[r2SCAN ΔSCF on r2SCAN+rVV10 geometries] a-Al2O3 (7.2 OH/nm²), surface O atom (bonded to H and 2 Al; donating an H bond to O; 2.5 Å below the adsorbate-free surface's top heavy atom) beside intact adsorbed TiI4, adsorption density 0.90 nm⁻² (remark: its lab check passed, but had no case like this; one small patch, and a learned potential made the glass; the surface is metastable, as it has a lower form; partly dissociated, with a bond stretched by over 18%; a bond of the surface opens): O 1s binding energy (referenced to the vacuum level of the adsorbate-free surface, calibrated to one measured line) = 537.80 eV, binding energy offset of the oxygen 1s photoemission peak from the substrate's own peak = 1.77 eV, initial-state term of ΔEB(O 1s) relative to the substrate line = 1.36 eV, final-state component of the O 1s CLS (referenced to the substrate line) = 0.41 eV
[HSE06 (relaxed in HSE06)] O interstitial in amorphous In-Ga-O (In:Ga = 2:1), peroxo site, q = 0 geometry: d(O–Ga) = 1.86 Å, d(O–In) = 2.17 Å, d(O′–In) = 2.22 and 2.52 Å (remark: a learned potential made the glass; not checked against measurements, and a related check on crystals missed; the RPA puts such levels lower in energy; one site in one model; includes a lasting rearrangement of the glass): (2-/0) thermodynamic transition level below the conduction band edge = 0.98 eV
[r2SCAN+rVV10] CO/GaAs(110), clean surface, non-dissociative adsorption, θ = 0.74 nm⁻²: shortest C-Ga bond length between adsorbate and surface = 2.17 Å, maximum change in C–O bond length upon adsorption = 0.000 Å
[PBE0-D3(BJ)] the gas-phase reaction MoO2Cl2(OMe2) → MoO2Cl2 + Me2O: initial-state Mo-O bond length for the ligand that is lost = 2.488 Å, sum of Wiberg-Mayer bond orders to the leaving ligand = 0.14, relaxed bond stiffness (inverse compliance) of the bond being cleaved = 30 N/m, Q_Bader(L), L = leaving ligand, reactant geometry = 0.03 e, vertical electronic dissociation energy (unrelaxed fragments) = 71 kJ mol⁻¹